OsZr gate electrode on a-HfSiO4
functional: r2SCAN with HSE06 band edges
remark: a learned potential made the glass; doubtful
hole barrier: 4.90 eV

a-Ca2Sc2O5/4H-SiC gate stack
functional: r2SCAN with hybrid band edges
remark: a learned potential made the glass
hole barrier: 2.24 eV

Y3Ti gate electrode on a-Al2O3
functional: r2SCAN with HSE06 band edges
remark: a learned potential made the glass; doubtful
hole barrier: 4.97 eV

hexagonal NbN(10-10)/cubic PbSe(100)
functional: r2SCAN+rVV10 with HSE06 band edges
remark: this method failed a lab check: a barrier's change between two metals on one substrate
hole barrier: -0.173 eV

W3Ga gate electrode on a-HfO2
functional: r2SCAN with HSE06 band edges
remark: a learned potential made the glass; doubtful
hole barrier: 3.95 eV